{"formula": "CoSBr", "sg": "Pmmn, No. 59", "xc": "rev-vdW-DF2", "formation energy [eV per atom]": -0.6}
{"formula": "niobium disilicide (NbSi2)", "sg": "P6/mmm, No. 191", "lab value": "NbSi2 (P6222): formation enthalpy -32.1 kcal/mol, or -0.464 eV/atom (298 K)", "xc": "PBE+rVV10L", "formation energy [eV per atom]": -0.1}
{"formula": "TaSn2LaO6", "sg": "C2/m, No. 12", "xc": "DFT (PBEsol)", "formation energy [eV per atom]": -2.4}
{"formula": "Zn2Ge3Sn3O8", "sg": "P4mm, No. 99", "xc": "DFT-LDA", "remark": "doubtful: it includes the strain energy of another functional's geometry", "formation energy [eV per atom]": -1.3}